cubic Laves phase Al2Lu; GGA-PBEsol (remark: not checked against measurements); ρ₀λ figure of merit in the constant-mean-free-path approximation 13.9 ×10⁻¹⁶ Ω m²
amorphous In-Ga-Zn-O (In:Ga:Zn = 4:2:3), O atom (bonded to 2 In and 1 Ga; 3.64 Å from the defect) at an O vacancy holding two H (charge +2; as one H on metal and a hydroxyl; the missing O was bonded to 3 In and 1 Zn; nearest metals In at 2.0 Å, Zn at 2.1 Å, In at 2.3 Å, In at 2.7 Å and Ga at 3.1 Å); r²SCAN (remark: not checked against measurements; a learned potential made the glass; without the cell's charged background, about 0.2 eV higher per unit of positive charge; with the core hole its sign may differ); initial-state oxygen 1s core-electron binding energy minus its mean value in the film without defects 0.26 eV; initial-state O 1s core-level binding energy shift relative to the same atom in the defect-free structure 0.12 eV
amorphous HfO2 surface bearing 6.7 OH groups per nm², reaction [C6H5N]H* + Ru(EtCp)2 → [C6H5N]Ru(EtCp)* + EtCpH (Ru(EtCp)2 = bis(ethylcyclopentadienyl)ruthenium) at a full inhibitor layer of aniline (bound by aniline + OH* → C6H6N* + H2O; 4.2 per nm²), less one molecule per cell,, 1.19 nm² periodic slab, gas held at 10 Pa; transition-state theory on rev-vdW-DF2//r²SCAN+rVV10 (remark: not checked against measurements; one patch of a glass that a learned potential made; with estimated vibrations); common logarithm of the net per-site reaction rate in s⁻¹ at 150 °C, competition from other reactions ignored -27.6; common logarithm of the net per-site reaction rate in s⁻¹ at 250 °C, competition from other reactions ignored -22.7; common logarithm of the net per-site reaction rate in s⁻¹ at 350 °C, competition from other reactions ignored -19.3
α-cristobalite SiO2(101) with 4.9 Q³ silanols/nm², C atom (in a molecule with no bond to the surface; bonded to N and 2 C; C-N 1.37 Å, C-C 1.40 to 1.41 Å) of intact adsorbed benzotriazole, adsorbed at a surface density of 0.61 × 10¹⁴ per cm²; PBEsol ΔSCF on r²SCAN+rVV10 geometries (remark: its lab check passed, but had no case like this); EB(C 1s) (adsorbate-free surface E_vac = 0, calibrated to one experimental line) 291.42 eV
initially bare Cu(100), after adsorbing 7.9 Cl per nm², 1.01 nm² cell; r²SCAN+rVV10; no. of broken back bonds (whole cell) 0.0
tetragonal MoSi2(110) surface (Mo/Si-terminated) containing one Cl-on-Si point defect at a depth of 2.3 Å; rev-vdW-DF2; Cl height above the topmost atoms of the clean surface -2.13 Å; shift of Cl from its lattice site 0.13 Å; distance from the chlorine atom to its nearest molybdenum neighbor 2.36 Å; distance from the chlorine atom to its nearest silicon neighbor 2.74 Å; Bader effective charge of Cl -0.66 e; maximum relaxation distance of any host atom 0.36 Å
Sn-doped 3C-SiC (F-43m, 7.6×10²⁰ cm⁻³, 1.56% of C sites substituted), neutral dopants arranged periodically, fixed undoped r2SCAN cell, without spin-orbit interaction; HSE06 on r²SCAN geometries (remark: not checked against measurements); calculated mean energy of the lowest Sn p level in the gap (above the valence band edge) 0.540 eV; calculated bottom of the lowest Sn p level in the gap (above the valence band edge) 0.52 eV; calculated top of the lowest Sn p level in the gap (above the valence band edge) 0.55 eV; filling of the lowest Sn p level in the gap 100 %; share on Sn of the lowest Sn p level in the gap 37 %
HfSi [Pnma, no. 62], randomly located hafnium vacancy defects (V_Hf), concentration 12% on the hafnium sublattice, 6.2 per 100 sites overall; GGA-PBEsol; typical nearest-neighbour Hf–Hf separation 3.29 Å; typical distance d(Hf–Si) to the closest Si atom 2.67 Å; typical nearest-neighbour Si–Si separation 2.41 Å
rutile-type TiO2–SnO2 superlattice with (001) interfaces, alternating 2 and 2 cation planes, zero stress; r²SCAN+rVV10 (remark: not checked against measurements); E − [0.5 E(rutile TiO2) + 0.5 E(rutile SnO2)] 108.7 meV per formula unit
gaseous VO2⁻, triplet, anion of: vanadium dioxide; ωB97X-D3(BJ); net Hirshfeld charge on the V atom 0.07 e; per-atom O Hirshfeld charge -0.54 e; spin population (Hirshfeld) of the vanadium atom 2.06; Hirshfeld spin on each O -0.03
Si0.5Ge0.5(100)-(2×1), with one F on each dimer atom, etch step F(g) → F (on the site's own Ge), with the surface's Ge-F parted (the first reaction of F• near the Ge-Si back bond of (*Si)GeF3; once the site has reacted with 2 F2), starting geometry around one Ge atom: Ge-F bonds of 1.70, 1.74 and 1.75 Å, Ge-Si bond of 2.38 Å, in a cell of 1.22 nm²; rev-vdW-DF2//r²SCAN+rVV10 (remark: not checked against measurements; its electronic state is in doubt; one random arrangement of the alloy); reaction energy referenced to the separated reactants -3.86 eV
F on O's site in a stack of amorphous HfO2 between TiN(001) electrodes with 5.2 more O per nm², 1.9 Å from the terminating plane of the electrode at interface 1, local bonding 1 Hf + 1 Ti, density per area 8.6×10¹³ cm⁻²; HSE (remark: one site in one model); ΔN_Bader of the electrode due to the defect (positive for electrons gained) 0.28; Bader charge of the F atom -0.77 e
reaction IrCp(CO)2* → IrCp(CO)* + CO* on Al/Ir-terminated IrAl(110); RPBE//rev-vdW-DF2 (remark: this method puts whole depositions too far uphill); surface reaction energy ΔE, each adsorbate in its own cell -0.72 eV
polar orthorhombic (Pca21) HfO2 with Y on 12.5% of the cation sites and Ta on 12.5% of the cation sites, stress-free, one quasi-random Hf24Y4Ta4O64 cell, uniform polarization reversal with oxygen crossing the cation planes, through Pbcm; HSE06 on r²SCAN+rVV10 geometries (remark: not checked against measurements); switching barrier Eb 177.8 meV per formula unit
dissociative ionization of gaseous Mo(PF3)4 to Mo(PF3)3⁺ + PF3 + 2e⁻ by electron impact; B2GP-PLYP-D3(BJ)//ωB97X-D3(BJ) (remark: not checked against measurements); 0 K thermochemical limit for the reaction 9.98 eV
hafnium-doped wurtzite AlN (6.25% of the cation sites) with 2.08% compensating cation vacancies, (0001) layer biaxially strained by -2%, one Al44Hf3N48 quasirandom cell, no configurational averaging; GGA-PBEsol (remark: the same calculation in r2SCAN+rVV10 missed its lab check); piezoelectric coupling coefficient kt^2 5.3 %